{"formula": "SnGe3Se2Te2", "sg": "Cm", "xc": "PET-OMat-S (machine-learned potential)", "shear modulus (Hill average) [GPa]": 17.86, "Young's modulus (Hill average) [GPa]": 44.86}
{"formula": "BaTeO4", "sg": "I4_1/a", "xc": "GGA-PBEsol", "shear modulus (Hill average) [GPa]": 24.44, "Young's modulus (Hill average) [GPa]": 64.84, "elastic constant C11 [GPa]": 100.6, "elastic constant C12 [GPa]": 62.63, "elastic constant C13 [GPa]": 41.24, "elastic constant C33 [GPa]": 80.37}
{"formula": "YPbPS", "sg": "P4/mmm", "xc": "PET-OMAD-S (machine-learned potential)", "shear modulus (Hill average) [GPa]": 36.52, "Young's modulus (Hill average) [GPa]": 93.92, "elastic constant C11 [GPa]": 126.8, "elastic constant C12 [GPa]": 76.26, "elastic constant C13 [GPa]": 25.20, "elastic constant C33 [GPa]": 152.4}
{"formula": "InGa2Al2N5", "sg": "Cm", "xc": "PET-OMat-S+D3(BJ) (machine-learned potential)", "shear modulus (Hill average) [GPa]": 98.06, "Young's modulus (Hill average) [GPa]": 247.3, "highest zone-centre vibration of the computed cell [cm⁻¹]": 717.1, "energy of mixing from Ga3Al2N5 and In3Al2N5 in the Cm structure [meV/atom]": 13.47, "Poisson's ratio (Hill average)": 0.261, "Vickers hardness (empirical estimate) [GPa]": 14.81}